| Crystal | Symmetry | Method | Maximum ρλ over the transport axes [×10⁻¹⁶ Ω m²] |
|---|---|---|---|
| Pt7Zn3 | C2/m, #12 | DFT (r2SCAN) | 17.8 |
| SrCaAg2 | P4/mmm, #123 | DFT (r2SCAN) | 11.7 |